Simulation summary

Within r2SCAN meta-GGA, SrRuAl4 (space group Pmma) is found to have a shear modulus of elasticity of 42.4 GPa, a Young's modulus E of 103 GPa, a ν of 0.21, a D_calc of 4.08 g/cm^3, a bulk modulus (K) of 57.3 GPa and a universal elastic anisotropy index of 0.66.